Ta3N5 (Cmcm, No. 63), interstitial K by HSE06 => distance from the K atom to its nearest neighbour, N (charge +1) 2.51 Å
Al7InN8 (Cm, No. 8), K atom occupying an Al lattice site, an ordered alloy, on the 2a site with 4 N neighbours at a mean 1.91 Å by HSE06 => distance from the K atom to its nearest neighbour, N (charge 0) 2.38 Å, displacement of the K atom from the lattice site (charge 0) 0.15 Å
BN (F-43m, No. 216), K atom occupying a B lattice site by r2SCAN => distance from the K atom to its nearest neighbour, N (charge +2) 1.92 Å, displacement of the K atom from the lattice site (charge +2) 0.25 Å, distance from the K atom to its nearest neighbour, N (charge +1) 1.99 Å, displacement of the K atom from the lattice site (charge +1) 0.04 Å, distance from the K atom to its nearest neighbour, N (charge -1) 1.92 Å, displacement of the K atom from the lattice site (charge -1) 0.30 Å